Simulation summary

Compound	Space group	System	Functional	Remark	Calculated E<sub>LUMO</sub> − E<sub>HOMO</sub> (shear strain = 17.5%, zero if carrier-doped by the guest) [eV]	Calculated E<sub>LUMO</sub> − E<sub>HOMO</sub> (shear strain = 21%, zero if carrier-doped by the guest) [eV]	Calculated E<sub>LUMO</sub> − E<sub>HOMO</sub> (shear strain = 24.5%, zero if carrier-doped by the guest) [eV]	Calculated E<sub>LUMO</sub> − E<sub>HOMO</sub> (shear strain = 28%, zero if carrier-doped by the guest) [eV]	Calculated E<sub>LUMO</sub> − E<sub>HOMO</sub> (shear strain = 31.5%, zero if carrier-doped by the guest) [eV]	Calculated E<sub>LUMO</sub> − E<sub>HOMO</sub> (shear strain = 35%, zero if carrier-doped by the guest) [eV]
elemental silicon (Si)	Fd-3m	ordered alloy formed by replacing 1 out of every 16 Si atoms with C, neutral Si15C cell of symmetry F-43m, in shear on (111) along [11-2], other stresses relaxed	DFT (r2SCAN)	on a k-mesh that may miss the band edges	0.00	0.00	0.00	0.00	0.00	0.00